Calculated properties

hybrid DFT (HSE06) gives a C-for-S substitution (C_S) in 2H-molybdenum disulfide (overall spin moment 0 μB when the defect charge is 0, 1 μB when it is -1) a mass-weighted displacement ΔQ between the charge states (0/-1) of 1.18 amu^½ Å and a largest displacement of an atom between the charge states (0/-1) of 0.17 Å.